At the LAK on r2SCAN geometries level, an O atom (bonded to 1 In, 1 Ga and 1 Zn at 1.85 to 2.05 Å) in amorphous InGaZnO4 of low density (4.75 g/cm³) (defect-free, quenched sample 6) (remark: such values missed their lab check; a learned potential made the glass) shows a ¹⁷O C_Q of 4.68 MHz.

According to HSE06 (partly with r2SCAN force constants) + T-matrix and Boltzmann transport, a Ta atom occupying an Al lattice site (TaAl) in AlAs (neutral, 2 unpaired electrons, 1e20 defects/cm³) (remark: the same calculation in r2SCAN missed its lab check; leaves out scattering by the defect's spin or reorientation) has a lattice thermal conductivity at 300 K with a boundary scattering length of 20 nm of 7.03 W/m-K, a lattice thermal conductivity at 300 K with a boundary scattering length of 100 nm of 13.9 W/m-K and a lattice thermal conductivity at 300 K with a boundary scattering length of 1000 nm of 21.7 W/m-K.

According to r2SCAN on HSE06 geometries, a Re atom occupying a Si lattice site (ReSi) in alpha-quartz SiO2 in P3221 (charge -1, spin 2, about C2 symmetry, nucleus: O with 2 Si at 1.60 to 1.62 Å, 4.04 Å from the atom with the most spin, mean of 2 alike) (remark: the ground state is unsure) has a quadrupolar coupling constant χ of oxygen-17 of -5.01 MHz and a net unpaired spin inside the atomic Voronoi polyhedron of 0.004 electrons.

According to HSE06 hybrid DFT, N at an interstitial site (N_i) in cubic CaF2 (remark: a lower state may be missing; the guest may have taken a host atom's site; the host's gap may be too narrow; this method missed its lab check) has a (-2/-3) defect level above the top of the valence band of 8.12 eV and a (-2/-3) defect level below the bottom of the conduction band of 1.32 eV.